When the band of the bend of SiH bonded to three Si (2 modes per cell) at the reacting site before the step Si-H* + HfCl4 → Si-Cl* + HfHCl3 on Si(100)-(2×1), with one H on each dimer atom (1.2 nm² cell) is calculated with rev-vdW-DF2 (remark: not checked against measurements), the IR intensity per cell with the field normal to the surface is 0.2 km/mol. We ran PBEsol on the band of the antisymmetric C-H stretch of CH3 bonded to O (4 modes per cell) at the reacting site after the step O-H* + Si(nPr)(OMe)3 → O-Si(nPr)(OMe)2* + MeOH on amorphous SiO2 with 4.1 OH per nm² (1.5 nm² cell) (remark: not checked against measurements; one small patch, and a learned potential made the glass; the product may have lower forms; rough, from few k-points) and found that its integrated IR absorption intensity per cell, summed over both in-plane polarisations is 21 km/mol. When the band of the N-H stretch of weakly hydrogen-bonded NH bonded to two Si (9 modes per cell) on β-Si3N4(0001) with NH2 and NH coverages of 6.0 and 6.0 nm⁻² (cell covering 1.5 square nanometres) is calculated with r²SCAN+rVV10 (remark: not checked against measurements), the IR intensity per cell with the field normal to the surface is 100 km/mol.